Calculated properties

chalcopyrite silver aluminum ditelluride, sodium substitutional on silver, substituted fraction x = 1/8 / r²SCAN+rVV10 / substitution energy -1.33 eV
tungsten diarsenide (No. 12), platinum substitutional on tungsten, 5% Pt-doped / DFT-HSE06 / density of states within about 0.4 eV of the Fermi level 0.251 states/eV per atom
Sn2CdTe3 (No. 139), (100) surface, 6.6 Å thick film / DFT-r2SCAN / surface energy 0.44 J/m2
GaKH2 (No. 63), (001) surface, 4.5 Å thick film / r²SCAN+D3(BJ)-ATM+SOC (remark: doubtful: it includes the strain energy of another functional's geometry) / surface energy 0.49 J/m2
CuHf2Ge2 (No. 12), (010) surface, 7.6 Å thick film / DFT-PBEsol / work function 4.32 eV
Zn2KCsSbP (No. 12) / PET-MAD-S 1.6 (machine-learned potential) / formation energy -0.54 eV/atom
GaIn3Cu2 (No. 115), neutral indium vacancy defect (site 2 of 3), pure-element reservoirs, 24-atom supercell / r²SCAN+D3(BJ)-ATM (remark: doubtful: it includes the strain energy of another functional's geometry) / formation energy 1.40 eV
PdV7 (No. 139), nickel substitutional on palladium, substituted fraction x = 1/4 / DFT-PBEsol / density of states within about 0.4 eV of the Fermi level 1.059 states/eV per atom
ZnCoIr2, (110) slab, ~8 Å thick, outermost Co replaced by Fe / DFT-HSE06 / density of states within about 0.2 eV of the Fermi level 0.421 states/eV per atom / spin polarisation near the Fermi level -27.11 % / largest spin moment on one atom 3.423 μB
Ga5AlAs2Sb4 (Cm), neutral As vacancy (next to 4 Ga), 36-atom cell, from the pure elements / DFT-r2SCAN (remark: doubtful: a label or description may not fit the structure that was computed) / formation energy 2.91 eV
IrRb4O4 (No. 12), neutral rubidium vacancy defect (4-fold site), pure-element reservoirs, 36-atom supercell / SevenNet-l3i5 (machine-learned potential) / formation energy 1.60 eV
NiHfSi (No. 166), zirconium substitutional on hafnium (10-fold site), 25% Zr-doped / r²SCAN0+SOC (remark: doubtful) / computed widest gap near the Fermi level 1.210 eV / computed gap between filled and empty levels 1.210 eV
Ni9Hf2As (No. 123) / optB88-vdW / density of states within about 0.4 eV of the Fermi level 0.435 states/eV per atom
TiRhGe, (11-20) film, about 9 Å thick (on the ordered crystal's own axes), with Cu for the outermost Rh / DFT-PBEsol / mean distance to the nearest neighbour 2.552 Å / height between the outermost atoms 6.648 Å / distance from a replaced site to the nearest atom of the rest of the film 2.524 Å
WYN3 (No. 40), (100) surface, 3.7 Å thick film / DFT (LDA) / computed band gap 1.30 eV
MgHfAs2 (R3m), Bi substituting for As (site 1 of 2), 1 in 32 / MS1 (remark: doubtful: it includes the strain energy of another functional's geometry) / substitution energy 1.64 eV
AlB2P2As (No. 4), neutral arsenic on the phosphorus site (next to 4 B), pure-element reservoirs, 48-atom supercell / DFT-HSE06 (remark: doubtful: it includes the strain energy of another functional's geometry) / formation energy 0.31 eV
BiAuSrSe3 (No. 11), (010) surface, 12.2 Å thick film / DFT (LDA) / electron affinity 4.30 eV
double perovskite strontium aluminum tantalate (No. 225), tin substitutional on tantalum, substituted fraction x = 1/4 / WC (remark: doubtful) / net spin moment of the cell 0.293 μB / largest spin moment on one atom 0.022 μB
aluminium thiophosphate (No. 12), two-dimensional crystal, 1 layer thick / r²SCAN+D4 / electron affinity 3.79 eV
Zr6N5 (C2/m), (110) surface, 9.3 Å film / DFT-r2SCAN / surface energy 2.33 J/m2
In3Cu2RhMg3, (10-10) slab, ~13 Å thick, indexed on the ordered crystal's axes, outermost In replaced by Ga / DFT-r2SCAN (remark: doubtful) / density of states within about 0.2 eV of the Fermi level 0.354 states/eV per atom
Pb4S2SeTe (No. 2), neutral lead vacancy defect (next to 3 S and 3 Se), pure-element reservoirs, 32-atom supercell / DFT-PBEsol / formation energy 2.23 eV
AlSc7N8 (No. 10), neutral scandium vacancy defect (site 1 of 5), supercell size: 32 atoms / DFT-r2SCAN (remark: doubtful: the moment doesn't fit the electron count, so bands are partly filled on this k-mesh) / net spin moment of the cell 1.342 μB / largest spin moment on one atom 0.290 μB
In2YBa (No. 123), (110) surface, 11.0 Å thick film / GAM / work function 2.95 eV
AlWO4 (No. 12), rhenium substitutional on tungsten, substituted fraction x = 1/6 / AK13 / net spin moment of the cell 1 μB / largest spin moment on one atom 0.824 μB
Mg4STe3 (Pmn21), Br substituting for S, 1 in 4 / DFT (LDA) / computed widest gap near the Fermi level 2.123 eV / computed gap between filled and empty levels 0.000 eV
RuWV4, (110) slab, ~8 Å thick, outermost Ru replaced by Fe / DFT (LDA) / density of states within about 0.2 eV of the Fermi level 0.998 states/eV per atom
Ag5Al3 (Cm), neutral Al vacancy (next to 8 Ag and 4 Al), 32-atom cell / DFT-HSE06 / density of states within about 0.4 eV of the Fermi level 0.236 states/eV per atom
Ti4Si3Ge (No. 10), neutral silicon vacancy defect (site 3 of 3), supercell size: 32 atoms / DFT-HSE06 / density of states within about 0.4 eV of the Fermi level 0.443 states/eV per atom
Ta6MoC7 (C2/m), V substituting for Ta (site 1 of 3), 1 in 18 / DFT-r2SCAN / density of states within about 0.4 eV of the Fermi level 0.328 states/eV per atom
SnAuPd (No. 107) / DFT-HSE06 / density of states within about 0.2 eV of the Fermi level 0.294 states/eV per atom / mean Fermi velocity 10.91 10⁵ m/s